DFT results

When Y2SnTe4 (space group P1) (P1 order) is calculated with HSE06, the energy relative to the C2/m order is 2.880 meV/atom.